Computed values

When ordered Al0.75In0.25N in Pm-3m, cubic is calculated with PBEsol (remark: without LO-TO splitting), the maximum zone-center phonon frequency (no LO-TO splitting) is 736 cm^-1.
When L12 Ru3Nb in Pm-3m, cubic (-2.4% biaxial strain in the (001) plane, other dimensions held) is calculated with r2SCAN (remark: without LO-TO splitting), the maximum zone-center phonon frequency (no LO-TO splitting) is 235 cm^-1.
We ran PBEsol on AgPdMg2 in P4/mmm, tetragonal (+3.6% biaxial strain in the (110) plane) (remark: without LO-TO splitting) and found that its maximum zone-center phonon frequency (no LO-TO splitting) is 265 cm^-1.
When PtV6Si in Pm-3, cubic (-2.25% biaxial strain in the (001) plane, other dimensions held) is calculated with PET-OMat-S (machine-learned potential) (remark: without LO-TO splitting), the maximum zone-center phonon frequency (no LO-TO splitting) is 359 cm^-1.